## amorphous multicomponent oxide with In, Ga and Zn cations in a mole ratio of 1:3:2, O atom (bonded to 2 In and 1 Ga at 1.82 to 2.10 Å), defect-free quenched configuration #1
LAK on r2SCAN geometries results
remark: such values missed their lab check; a learned potential made the glass
quadrupole coupling C_Q of ¹⁷O: 4.89 MHz

## amorphous In-Zn oxide (In:Zn = 1:2), O atom (bonded to 1 In and 2 Zn; 3.44 Å from the defect) at an O vacancy (charge 0; the missing O was bonded to 2 In and 2 Zn; nearest metals In at 1.5 Å, Zn at 1.9 Å, In at 2.6 Å, Zn at 3.0 Å and Zn at 3.0 Å)
DFT-r2SCAN results
remark: such values missed their lab check; a learned potential made the glass
quadrupole coupling C_Q of ¹⁷O: 3.50 MHz
field-gradient asymmetry η: 0.88

## amorphous InGaZnO4 of low density (5.24 g/cm³), O atom (bonded to 3 In; 3.54 Å from the defect) at an O vacancy holding one H (charge +1; as H on metal; the missing O was bonded to 1 In and 2 Zn; nearest metals Zn at 1.8 Å, In at 2.2 Å, Zn at 2.9 Å, Ga at 3.1 Å and Ga at 3.2 Å)
LAK on r2SCAN geometries results
remark: such values missed their lab check; a learned potential made the glass
quadrupole coupling C_Q of ¹⁷O: 4.44 MHz

## amorphous multicomponent oxide with In, Ga and Zn cations in a mole ratio of 2:1:1, O atom (neighbours Zn at 1.93 Å (which has 4 O), In at 2.09 Å (4 O), In at 2.29 Å (5 O), Zn at 2.42 Å (5 O); 2.71 Å from the defect) at an O vacancy (charge +2; the missing O was bonded to 2 In and 1 Ga; nearest metals In at 2.2 Å, Ga at 2.7 Å, Zn at 2.7 Å, In at 2.7 Å and Zn at 3.0 Å)
DFT-r2SCAN results
remark: such values missed their lab check; a learned potential made the glass
quadrupole coupling C_Q of ¹⁷O: -5.42 MHz
field-gradient asymmetry η: 0.76

## amorphous multicomponent oxide with In, Ga and Zn cations in a mole ratio of 3:1:1, O atom (bonded to 4 In; 2.73 Å from the defect) at an O vacancy holding two H (charge 0; as two H on metals; the missing O was bonded to 3 In; nearest metals In at 2.0 Å, In at 2.2 Å, In at 2.5 Å, Zn at 2.6 Å and In at 3.6 Å)
LAK on r2SCAN geometries results
remark: such values missed their lab check; a learned potential made the glass
quadrupole coupling C_Q of ¹⁷O: -2.04 MHz

## amorphous InGaO_x (In/Ga = 1/5), O atom (bonded to 3 Ga; 2.75 Å from the defect) (the higher in coupling of 2 such) at an O vacancy holding one H (charge -1; as H on metal; the missing O was bonded to 3 Ga; nearest metals Ga at 1.6 Å, In at 1.8 Å, Ga at 2.1 Å, Ga at 3.1 Å and Ga at 3.4 Å)
DFT-r2SCAN results
remark: such values missed their lab check; a learned potential made the glass; metals trap two of the electrons, and in HSE06 such forms are almost never as stable as charge +1
quadrupole coupling C_Q of ¹⁷O: 6.09 MHz
field-gradient asymmetry η: 0.51

## amorphous multicomponent oxide with In, Ga and Zn cations in a mole ratio of 4:2:3, O atom (bonded to 2 In and 1 Ga; 3.28 Å from the defect) at interstitial H (charge -1; as a hydroxyl; nearest metals Ga at 2.3 Å, Zn at 2.5 Å, Zn at 2.5 Å, Zn at 2.5 Å and Ga at 2.6 Å)
DFT-r2SCAN results
remark: such values missed their lab check; a learned potential made the glass; it may ionize in a larger cell; metals trap two of the electrons, and in HSE06 such forms are almost never as stable as charge +1
quadrupole coupling C_Q of ¹⁷O: 3.78 MHz
field-gradient asymmetry η: 0.85

## amorphous multicomponent oxide with In, Ga and Zn cations in a mole ratio of 5:1:6, O atom (bonded to 3 In and 1 Zn; 2.72 Å from the defect) at an O vacancy holding two H (charge 0; as two H on metals; the missing O was bonded to 1 In and 3 Zn; nearest metals Zn at 1.9 Å, Zn at 1.9 Å, In at 2.1 Å, Zn at 2.2 Å and In at 3.6 Å)
HSE06 on r2SCAN geometries results
remark: such values missed their lab check; a learned potential made the glass
quadrupole coupling C_Q of ¹⁷O: -1.56 MHz

## amorphous InGaO_x (In/Ga = 3/1), O atom (bonded to 3 In; 3.33 Å from the defect) at an O vacancy holding one H (charge +1; as H on metal; the missing O was bonded to 3 In and 1 Ga; nearest metals Ga at 1.7 Å, In at 2.2 Å, In at 2.5 Å, Ga at 3.3 Å and In at 3.4 Å)
HSE06 on r2SCAN geometries results
remark: such values missed their lab check; a learned potential made the glass
quadrupole coupling C_Q of ¹⁷O: 4.36 MHz

## amorphous multicomponent oxide with In, Ga and Zn cations in a mole ratio of 4:1:1, O atom (bonded to 4 In; 2.88 Å from the defect) at an O vacancy holding one H (charge +1; as H on metal; the missing O was bonded to 3 In and 1 Zn; nearest metals Zn at 1.9 Å, In at 2.1 Å, In at 2.2 Å, In at 2.4 Å and In at 3.6 Å)
HSE06 on r2SCAN geometries results
remark: such values missed their lab check; a learned potential made the glass
quadrupole coupling C_Q of ¹⁷O: 1.39 MHz

## amorphous multicomponent oxide with In, Ga and Zn cations in a mole ratio of 10:1:1, O atom (bonded to 3 In; 3.03 Å from the defect) at interstitial H (charge -1; as H on metal; nearest metals In at 1.8 Å, In at 2.1 Å, Ga at 2.9 Å, In at 3.6 Å and In at 3.7 Å)
HSE06 on r2SCAN geometries results
remark: such values missed their lab check; a learned potential made the glass; usually not the lowest form at this charge
quadrupole coupling C_Q of ¹⁷O: 4.26 MHz

## amorphous multicomponent oxide with In, Ga and Zn cations in a mole ratio of 2:2:1, O atom (bonded to 2 In and 1 Ga; 1.78 Å from the defect) at interstitial H (charge -1; as a hydroxyl; nearest metals In at 2.6 Å, In at 2.8 Å, In at 2.9 Å, Ga at 3.0 Å and In at 3.1 Å)
LAK on r2SCAN geometries results
remark: such values missed their lab check; a learned potential made the glass; the structure isn't a minimum in HSE06; metals trap two of the electrons, and in HSE06 such forms are almost never as stable as charge +1; includes a lasting rearrangement of the glass
quadrupole coupling C_Q of ¹⁷O: -3.73 MHz